Simulation summary

compound & symmetry & case & method & remark & result \\
\hline
PbSbO2I & Cmcm & - & MACE-MPA-0+D3(BJ) (machine-learned potential) & - & formation energy -1.37 eV atom⁻¹ \\
W-Mo-Ir-Al compound WMoIrAl & Pmmm & - & DFT (r2SCAN) & - & mean atomic volume 14.8 Å³/atom \\
InAl3Sb4 & I-42m & +1% biaxial strain in the (100) plane & DFT (PBEsol) & doubtful & static k value 14.8 \\
Ge2Si & P3m1 & -2.25% biaxial strain in the (0001) plane & HSEsol & - & computed band gap Eg 0.81 eV \\
ZrRhPdAl & I-4m2 & - & MS1 & - & density of electronic states g(E) within roughly 0.2 eV on either side of the Fermi level 0.302 states/eV per atom; ⟨vF⟩ 3.152 10⁵ m/s \\
barium aluminum tungsten oxide Ba3Al2WO9 & P-3m1 & - & DFT (PBEsol) & - & C33 333.3 GPa; C44 65.19 GPa; Poisson's ratio (Hill) 0.289; longitudinal wave speed cL in a polycrystal 5.977 km s⁻¹; transverse acoustic velocity vT in polycrystalline form 3.257 km s⁻¹; θD^el 469.9 K \\
zinc indium titanium oxide ZnIn2TiO6 & R3 & -4.5% uniaxial strain along [0001] & DFT (PBEsol) & - & mean atomic volume 11.2 Å³/atom \\
Hf-Ti-Mo compound HfTi2Mo & Immm & on the lattice of HfTi2Cr & DFT (r2SCAN) & - & average nearest-neighbor distance ⟨dNN⟩ 2.639 Å; mean distance d_avg of the 8 nearest atoms from the Mo site 2.695 Å \\
magnesium zinc telluride MgZn3Te4 & Pm & - & MACE-MPA-0 (machine-learned potential) & - & formation energy -0.59 eV atom⁻¹ \\
Au2Al2SeS3 & P1 & - & PBEsol+D3 & doubtful: it includes the strain energy of another functional's geometry & AuAlS2–AuAlSe2 mixing energy (C2/c endmembers as reference) 6.847 meV/atom \\
CdHgSTe & Cm & +2.4% shear strain between [010] and [001] & optB88-vdW & - & E_strained − E_unstrained 0.756 meV/atom; shear stress σs 0.286 GPa \\
InAl2P2As & I-4m2 & - & SG4 & - & formation energy -0.33 eV atom⁻¹ \\